DFT results

tantalum arsenide (TaAs₂) (I4/mmm, no. 139), (100) surface plane, 10.2-Å-thick slab by MS1 (remark: doubtful: it includes the strain energy of another functional's geometry) → surface energy σ 1.38 J m⁻²
orthorhombic LuFeO₃(100) surface (Pnma, no. 62), 11.0-Å-thick slab by HSE12s (remark: doubtful: it includes the strain energy of another functional's geometry) → surface energy σ 1.39 J m⁻²
lithium aluminum telluride (LiAlTe₂) (I-42d, no. 122), (110) surface plane, 6.7-Å-thick slab by hybrid DFT (HSE06) → surface energy σ 0.38 J m⁻²
Sc-Nb-Ru-Rh compound ScNbRuRh (F-43m, no. 216), (110) surface plane, 13.4-Å-thick slab by r²SCAN+D3(BJ)-ATM → surface energy σ 2.01 J m⁻²
Pd-Cu-Ga compound Pd₃CuGa₂ (P4/mmm, no. 123), (110) surface plane, 4.4-Å-thick slab by DFT (PBEsol) → surface energy σ 1.19 J m⁻²
lanthanum arsenide (LaAs₂) (P2₁/c, no. 14), (010) surface plane, 6.8-Å-thick slab by rev-vdW-DF2 (remark: doubtful: it includes the strain energy of another functional's geometry) → surface energy σ 0.80 J m⁻²
Rh-Ni-Ga compound Rh₃NiGa₂ (P4/mmm, no. 123), (110) surface plane, 6.3-Å-thick slab by DFT (r2SCAN) → surface energy σ 1.73 J m⁻²
Ni-Cu-Al compound Ni₂Cu₂Al₃ (R3m, no. 160), (11-20) surface plane, 5.4-Å-thick slab by r²SCAN+rVV10 (remark: doubtful: it includes the strain energy of another functional's geometry) → surface energy σ 1.71 J m⁻²
MgZn₂SSe₂(100) surface (I-4m2, no. 119), 7.9-Å-thick slab by HSE03 (remark: doubtful: it includes the strain energy of another functional's geometry) → surface energy σ 0.40 J m⁻²
Cd2HgO3 (R-3m), (11-20) surface, 5.1 Å film by vdW-DF2 → surface energy σ 0.88 J m⁻²
Ta-Ru-Pt compound Ta₅Ru₆Pt (Immm, no. 71), (001) surface plane, 6.3-Å-thick slab by DFT (PBEsol) → surface energy σ 3.01 J m⁻²
La-Zn-Ga compound LaZnGa₃ (P2₁/m, no. 11), (001) surface plane, 11.4-Å-thick slab by DFT (r2SCAN) → surface energy σ 0.85 J m⁻²